Within PBEsol+DMFT, the point defect V$_\text{In}^{×}$ in MnCo$_4$In (space group F$\bar{4}$3m) (24-atom cell) is found to have a maximum PM-phase persistent d-shell moment of 3.787 Bohr magnetons and a largest unscreened (instantaneous) d-shell local moment of 3.902 Bohr magnetons.

Within PBEsol+DMFT, MgScTiS$_4$ (space group Imma) is found to have a maximum PM-phase persistent d-shell moment of 0.817 Bohr magnetons and a largest unscreened (instantaneous) d-shell local moment of 1.523 Bohr magnetons.

Mn-site Cr in YMn₂Si₂ (space group I4/mmm) (1 out of 10) was studied in PBEsol+DMFT, where its maximum PM-phase persistent d-shell moment equals 1.874 Bohr magnetons and its largest unscreened (instantaneous) d-shell local moment equals 2.561 Bohr magnetons.

Within PBEsol+DMFT, MgLa$_2$FeSe$_5$S (space group P1) is found to have a maximum PM-phase persistent d-shell moment of 1.410 Bohr magnetons, a largest unscreened (instantaneous) d-shell local moment of 1.957 Bohr magnetons and a quasiparticle mass enhancement of 2.775.

Within PBEsol+DMFT, a 2D sheet of Hf$_2$VS$_4$Se$_2$ (space group C2/m) (1 layer) is found to have a maximum PM-phase persistent d-shell moment of 1.185 Bohr magnetons, a largest unscreened (instantaneous) d-shell local moment of 1.933 Bohr magnetons and a quasiparticle mass enhancement of 2.448.

Within PBEsol+DMFT, the point defect Cu$_\text{Ge}$ in Mg$_2$GeO$_4$ (space group Fd$\bar{3}$m) (25% Cu) is found to have a maximum PM-phase persistent d-shell moment of 0.526 Bohr magnetons and a largest unscreened (instantaneous) d-shell local moment of 1.043 Bohr magnetons.

Within PBEsol+DMFT, a neutral Cu vacancy in Cu2InO4 (space group I41/a) (28-atom cell) is found to have a maximum PM-phase persistent d-shell moment of 0.417 Bohr magnetons and a largest unscreened (instantaneous) d-shell local moment of 0.855 Bohr magnetons.

Ti3Ru (space group Fm-3m) was studied in PBEsol+DMFT, where its maximum PM-phase persistent d-shell moment equals 0.706 Bohr magnetons and its largest unscreened (instantaneous) d-shell local moment equals 1.777 Bohr magnetons.

Zr$_5$TaCoGa$_2$ (space group Ama2) (far pair) was studied in PBEsol+DMFT, where its maximum PM-phase persistent d-shell moment equals 0.090 Bohr magnetons and its largest unscreened (instantaneous) d-shell local moment equals 1.448 Bohr magnetons.

CaFe$_2$Si$_2$ (space group I4/mmm) was studied in PBEsol+DMFT, where its maximum PM-phase persistent d-shell moment equals 1.156 Bohr magnetons and its largest unscreened (instantaneous) d-shell local moment equals 2.014 Bohr magnetons.

Ba$_4$GaFeSe$_2$ (space group Pm) was studied in PBEsol+DMFT, where its maximum PM-phase persistent d-shell moment equals 2.388 Bohr magnetons and its largest unscreened (instantaneous) d-shell local moment equals 2.574 Bohr magnetons.

Within PBEsol+DMFT, a (001)-oriented slab of PtNi$_2$ (about 11 Å thick, with Fe for the outermost Ni) is found to have a maximum PM-phase persistent d-shell moment of 2.861 Bohr magnetons and a largest unscreened (instantaneous) d-shell local moment of 2.994 Bohr magnetons.

Within PBEsol+DMFT, CoHfF6 (space group Fm-3m) is found to have a maximum PM-phase persistent d-shell moment of 2.923 Bohr magnetons and a largest unscreened (instantaneous) d-shell local moment of 2.937 Bohr magnetons.

Within PBEsol+DMFT, BaMn2Sn2 (space group I4/mmm) is found to have a maximum PM-phase persistent d-shell moment of 3.566 Bohr magnetons and a largest unscreened (instantaneous) d-shell local moment of 3.693 Bohr magnetons.

The point defect Pd$_\text{Co}^{×}$ in CoPd$_2$ (space group I4/mmm) (27-atom cell) was studied in PBEsol+DMFT, where its maximum PM-phase persistent d-shell moment equals 1.857 Bohr magnetons and its largest unscreened (instantaneous) d-shell local moment equals 1.989 Bohr magnetons.

Within PBEsol+DMFT, the point defect v$_\text{V}^{×}$ (site 1 of 3) in HfV$_3$O$_8$ (space group Cm) (36-atom cell) is found to have a maximum PM-phase persistent d-shell moment of 1.012 Bohr magnetons and a largest unscreened (instantaneous) d-shell local moment of 1.605 Bohr magnetons.

Within PBEsol+DMFT, the point defect Na$_\text{Ba}$ in BaAgCrTe$_3$ (space group P2$_1$/m) (1 in 4) is found to have a maximum PM-phase persistent d-shell moment of 3.509 Bohr magnetons and a largest unscreened (instantaneous) d-shell local moment of 3.697 Bohr magnetons.

Hf$_3$VCN$_3$ (space group Amm2) was studied in PBEsol+DMFT, where its maximum PM-phase persistent d-shell moment equals 1.123 Bohr magnetons and its largest unscreened (instantaneous) d-shell local moment equals 2.056 Bohr magnetons.

Within PBEsol+DMFT, Nb$_3$Co$_4$Ag (space group C2/m) is found to have a maximum PM-phase persistent d-shell moment of 0.613 Bohr magnetons, a largest unscreened (instantaneous) d-shell local moment of 1.752 Bohr magnetons and a quasiparticle mass enhancement of 1.686.

The point defect v$_\text{Se}^{×}$ (site 2 of 2) in VSe$_2$ (space group P6$_3$/mmc) (36-atom cell) was studied in PBEsol+DMFT, where its maximum PM-phase persistent d-shell moment equals 0.880 Bohr magnetons and its largest unscreened (instantaneous) d-shell local moment equals 1.990 Bohr magnetons.

Within PBEsol+DMFT, the point defect Te$_\text{V}^{×}$ in VPt$_2$S$_4$Te$_2$ (space group P$\bar{1}$) (36-atom cell) is found to have a maximum PM-phase persistent d-shell moment of 2.053 Bohr magnetons and a largest unscreened (instantaneous) d-shell local moment of 2.499 Bohr magnetons.

Nb$_2$SiC (space group P6$_3$/mmc) was studied in PBEsol+DMFT, where its maximum PM-phase persistent d-shell moment equals 0.055 Bohr magnetons, its largest unscreened (instantaneous) d-shell local moment equals 1.687 Bohr magnetons and its quasiparticle mass enhancement equals 1.059.

Pt$_4$In$_7$Fe (space group Immm) (close pair) was studied in PBEsol+DMFT, where its maximum PM-phase persistent d-shell moment equals 2.781 Bohr magnetons and its largest unscreened (instantaneous) d-shell local moment equals 2.916 Bohr magnetons.

Ca substituting for La in LaVNiP2 (space group I-4m2) (1 in 5) was studied in PBEsol+DMFT, where its maximum PM-phase persistent d-shell moment equals 0.763 Bohr magnetons and its largest unscreened (instantaneous) d-shell local moment equals 1.998 Bohr magnetons.

Within PBEsol+DMFT, the point defect Sb$_\text{Ru}$ in C54 RuAl$_2$ (1 in 8) is found to have a maximum PM-phase persistent d-shell moment of 0.059 Bohr magnetons and a largest unscreened (instantaneous) d-shell local moment of 1.414 Bohr magnetons.

A (101) slab of BaFe$_2$Si$_2$ (space group I4/mmm) (15.2 Å film) was studied in PBEsol+DMFT, where its maximum PM-phase persistent d-shell moment equals 1.671 Bohr magnetons and its largest unscreened (instantaneous) d-shell local moment equals 2.184 Bohr magnetons.

Ti$_4$CoZn$_3$ (space group P4/mmm) was studied in PBEsol+DMFT, where its maximum PM-phase persistent d-shell moment equals 0.391 Bohr magnetons, its largest unscreened (instantaneous) d-shell local moment equals 1.745 Bohr magnetons and its quasiparticle mass enhancement equals 1.363.

A (10$\bar{1}$0) slab of Fe$_2$Co (space group P$\bar{3}$m1) (6.9 Å film) was studied in PBEsol+DMFT, where its maximum PM-phase persistent d-shell moment equals 2.622 Bohr magnetons and its largest unscreened (instantaneous) d-shell local moment equals 2.812 Bohr magnetons.

A (001) slab of Co$_8$Al (space group I4/mmm) (5.2 Å film) was studied in PBEsol+DMFT, where its maximum PM-phase persistent d-shell moment equals 1.427 Bohr magnetons, its largest unscreened (instantaneous) d-shell local moment equals 1.806 Bohr magnetons and its quasiparticle mass enhancement equals 4.189.

Ir$_4$Co$_5$ (space group I4/mmm) was studied in PBEsol+DMFT, where its maximum PM-phase persistent d-shell moment equals 0.614 Bohr magnetons, its largest unscreened (instantaneous) d-shell local moment equals 1.579 Bohr magnetons and its quasiparticle mass enhancement equals 1.661.

HfTiAs (space group I4/mmm) was studied in PBEsol+DMFT, where its maximum PM-phase persistent d-shell moment equals 0.194 Bohr magnetons, its largest unscreened (instantaneous) d-shell local moment equals 1.639 Bohr magnetons and its quasiparticle mass enhancement equals 1.187.

Within PBEsol+DMFT, TiIrAl$_5$ (space group P4/mmm) is found to have a maximum PM-phase persistent d-shell moment of 0.220 Bohr magnetons and a largest unscreened (instantaneous) d-shell local moment of 1.665 Bohr magnetons.